First-principles data

Compound; Symmetry; Theory; Molybdenum site moment [μB]
MoBr2Cl3; P-1; r²SCAN+U+rVV10; 0.87